Calculated properties

beta-Ga2O3 (C2/m), complex formed by hafnium on the gallium site and calcium on the gallium site, ground-state structure at each charge state q by HSE06 (remark: not checked against measurements) => transition level above valence band (+1/0) 0.50 eV, pressure coefficient of the transition level's height above the valence band (+1/0) -5 meV/GPa, pressure coefficient of the transition level's depth below the conduction band (+1/0) 51 meV/GPa
alpha-Al2O3 (R-3c), C on O's site next to Zr on Al's site, in its lowest form at each charge by DD-r²SCAN (remark: not checked against measurements) => transition level above valence band (0/-1) 5.82 eV, pressure coefficient of the transition level's height above the valence band (0/-1) 12 meV/GPa, pressure coefficient of the transition level's depth below the conduction band (0/-1) 38 meV/GPa
Ga7AlAs8 (F-43m), Au on Al's site, an ordered alloy by r²SCAN with HSE06 band edges (remark: spin-orbit coupling matters here, and is left out; less sure for a partly filled d or f shell) => transition level above valence band (-1/-2) 0.94 eV, transition level below conduction band (-1/-2) 0.54 eV
Zr on Mo's site beside an adatom of H in free-standing monolayer 2H-MoSe2 by rev-vdW-DF2 (remark: depends on the cell's size; the same atoms are lower as another defect; such values missed their lab check) => transition level above valence band (+1/0) -0.23 eV, transition level below conduction band (+1/0) 1.73 eV, transition level relative to the vacuum level (+1/0) -5.77 eV
Pb2ZrTiO6 (R3m), Fe on Pb's site, on the 3a site with 9 O neighbours at a mean 2.77 Å by DD-RSH-CAM (remark: a lower state may be missing; less sure for a partly filled d or f shell; this method missed its lab check) => transition level above valence band (+3/+1) 0.31 eV, transition level below conduction band (+3/+1) 4.10 eV, transition level above valence band (+1/0) 1.99 eV, transition level below conduction band (+1/0) 2.43 eV
4H-CSi, complex formed by the carbon vacancy and vanadium on the silicon site, ground-state structure at each charge state q by HSE06 (remark: the spin is unsure; not checked against measurements) => transition level above valence band (+1/0) 1.54 eV, pressure coefficient of the transition level's height above the valence band (+1/0) -7 meV/GPa, pressure coefficient of the transition level's depth below the conduction band (+1/0) 9 meV/GPa
α-quartz GeO2, selenium on the oxygen site by G0W0 from r²SCAN + r²SCAN relaxation energies (remark: an unsure finite-size correction; a charge may not be stable; the host's gap may be too narrow; not converged with the cell's size; not checked against measurements) => transition level above valence band (+3/+2) 1.83 eV
MgZn3Se4 (P-43m), Mo on Mg's site, an ordered alloy by HSE06 (remark: less sure for a partly filled d or f shell; a charge may not be stable; the host's gap may be too narrow) => transition level above valence band (0/-1) 2.59 eV, transition level below conduction band (0/-1) 0.05 eV
1T-ZrS2 (monolayer, free-standing), defect: Sb adatom by r²SCAN+rVV10 + SOC (remark: such values missed their lab check) => transition level above valence band (0/-1) 1.55 eV, transition level below conduction band (0/-1) -0.06 eV, transition level relative to the vacuum level (0/-1) -5.21 eV
α-quartz O2Si (P3221), complex formed by hydrogen in an interstitial position and phosphorus on the silicon site, M_tot = 1 μ_B at q = +1, M_tot = 0 μ_B at q = 0, metastable state at q = +1 by DD-r²SCAN (remark: one charge is never the lowest (negative U)) => transition level above valence band (+1/0) 4.40 eV, transition level below conduction band (+1/0) 6.18 eV
cubic In2O3, complex formed by hydrogen in an interstitial position and nitrogen on the oxygen site, M_tot = 0 μ_B at q = +2, M_tot = 1 μ_B at q = +1, metastable state at q = +2 by r2SCAN (remark: one charge is never the lowest (negative U); this method missed its lab check) => transition level above valence band (+2/+1) 0.26 eV, transition level below conduction band (+2/+1) 1.41 eV
ZrSiO4 (I41/amd), B on O's site by G0W0 from r²SCAN + r²SCAN relaxation energies (remark: a charge may not be stable; the host's gap may be too narrow; not converged with the cell's size; not checked against measurements) => transition level above valence band (+1/0) 5.11 eV
CdMg3Te4 (P-43m), carbon in an interstitial position, ordered alloy by DD-RSH-CAM (remark: a lower state may be missing; spin-orbit coupling matters here, and is left out; this method missed its lab check) => transition level above valence band (-1/-2) 2.92 eV, transition level below conduction band (-1/-2) 0.44 eV
rhombohedral YOF (R-3m), Ir on Y's site by r²SCAN with HSE06 band edges (remark: spin-orbit coupling matters here, and is left out; less sure for a partly filled d or f shell; a charge may not be stable; an unsure finite-size correction; the carriers may be the host's own; the host's gap may be too narrow) => transition level above valence band (+4/+3) 0.01 eV, transition level below conduction band (+4/+3) 6.63 eV
baddeleyite (O2Zr), antimony on the zirconium site, total spin moment of 1 μB in the 0 charge state and 0 μB in the -1 charge state by DD-r²SCAN (remark: one charge is never the lowest (negative U)) => transition level above valence band (0/-1) 3.23 eV, transition level below conduction band (0/-1) 2.78 eV
O3PbZr (Pbam), sulfur on the oxygen site, 4f site with 2 Zr neighbours at a mean 2.05 Å by G0W0 from r²SCAN + r²SCAN relaxation energies (remark: an unsure finite-size correction; a lower state may be missing; the host's gap is unsure; not converged with the cell's size; not checked against measurements) => transition level above valence band (+6/0) 1.06 eV
alpha-SnO (P4/nmm), Mo on Sn's site by HSE06 (remark: an unsure finite-size correction; less sure for a partly filled d or f shell; this method missed its lab check) => transition level above valence band (+1/0) 0.12 eV, transition level below conduction band (+1/0) 0.21 eV
Si, complex formed by a substitutional selenium atom and a substitutional platinum atom, ground-state structure at each charge state q by DD-r²SCAN (remark: the spin is unsure) => transition level above valence band (+1/0) 0.71 eV, pressure coefficient of the transition level's height above the valence band (+1/0) -3 meV/GPa, pressure coefficient of the transition level's depth below the conduction band (+1/0) -14 meV/GPa
normal spinel Al2MgO4, ruthenium on the magnesium site by HSE06 (remark: less sure for a partly filled d or f shell; the host's gap may be too narrow) => transition level above valence band (+2/+1) 2.40 eV, transition level below conduction band (+2/+1) 4.78 eV, transition level above valence band (+1/0) 3.28 eV, transition level below conduction band (+1/0) 3.91 eV, transition level above valence band (0/-1) 5.40 eV, transition level below conduction band (0/-1) 1.79 eV
alpha-BeO, calcium on the beryllium site by r²SCAN with HSE06 band edges (remark: the carriers may be the host's own; the host's gap may be too narrow; the carriers probably lie mostly on the host's atoms) => transition level above valence band (0/-2) 9.05 eV, transition level below conduction band (0/-2) 0.52 eV
HfO4Si (I41/amd), rhenium on the hafnium site by DD-RSH-CAM (remark: spin-orbit coupling matters here, and is left out; less sure for a partly filled d or f shell) => transition level above valence band (0/-1) 5.47 eV, transition level below conduction band (0/-1) 3.42 eV
AlGa3P4 (P-43m), niobium on the gallium site, ordered alloy by HSE06 (remark: less sure for a partly filled d or f shell) => transition level above valence band (+1/0) 0.70 eV, transition level below conduction band (+1/0) 1.59 eV
luzonite Ga3AlAs4 (P-43m), F on As's site, an ordered alloy by HSE06 => transition level above valence band (+2/0) 0.73 eV, transition level below conduction band (+2/0) 0.94 eV
Ti on W's site in free-standing monolayer WSe2 (2H) under 2% biaxial compression by HSE06 (remark: such values missed their lab check) => transition level above valence band (-1/-2) 1.62 eV, transition level below conduction band (-1/-2) 0.53 eV, transition level relative to the vacuum level (-1/-2) -3.78 eV
AsGa, complex formed by zinc on the gallium site and an arsenic-on-gallium antisite defect, ground-state structure at each charge state q by r2SCAN => transition level above valence band (+1/0) 0.44 eV, pressure coefficient of the transition level's height above the valence band (+1/0) 15 meV/GPa, pressure coefficient of the transition level's depth below the conduction band (+1/0) 96 meV/GPa
2H-S2W, sulfur vacancy, total spin moment of 0 μB in the 0 charge state and 1 μB in the -1 charge state by HSE06 => transition level above valence band (0/-1) 1.07 eV, transition level below conduction band (0/-1) 0.44 eV
CuAu-I ordered As2GaIn, platinum on the gallium site, chemically ordered alloy, most stable configuration at every charge state by HSE06 (remark: not checked against measurements) => transition level above valence band (0/-1) 0.46 eV, pressure coefficient of the transition level's height above the valence band (0/-1) -2 meV/GPa, pressure coefficient of the transition level's depth below the conduction band (0/-1) 106 meV/GPa
beta-N4Si3, complex formed by titanium on the silicon site and carbon on the silicon site, ground-state structure at each charge state q by r2SCAN (remark: its two charges lie on unlike sites or axes; not checked against measurements) => transition level above valence band (0/-1) 2.89 eV, pressure coefficient of the transition level's height above the valence band (0/-1) 43 meV/GPa, pressure coefficient of the transition level's depth below the conduction band (0/-1) -29 meV/GPa
Nb_Te defect in a free-standing 2H-MoTe2 monolayer by r²SCAN+rVV10 (remark: such values missed their lab check) => transition level above valence band (-1/-2) 1.74 eV, transition level below conduction band (-1/-2) -0.57 eV, transition level relative to the vacuum level (-1/-2) -3.33 eV
stibnite S3Sb2, fluorine in an interstitial position by DD-RSH-CAM (remark: a lower state may be missing; an unsure finite-size correction; the guest may have taken a host atom's site; this method missed its lab check) => transition level above valence band (+5/+1) 0.50 eV, transition level below conduction band (+5/+1) 1.31 eV
GaInO4Zn (R3m), cadmium on the gallium site by DD-RSH-CAM (remark: the carriers may be the host's own; a charge may not be stable; the host's gap may be too wide; this method missed its lab check) => transition level above valence band (+1/0) 1.63 eV, transition level below conduction band (+1/0) 2.86 eV
wurtzite ZnO (P63mc), Ga on Zn's site next to a vacancy of Zn, in its lowest form at each charge by HSE06 (remark: its two charges lie on unlike sites or axes; not checked against measurements) => transition level above valence band (0/-1) 0.82 eV, pressure coefficient of the transition level's height above the valence band (0/-1) -7 meV/GPa, pressure coefficient of the transition level's depth below the conduction band (0/-1) 23 meV/GPa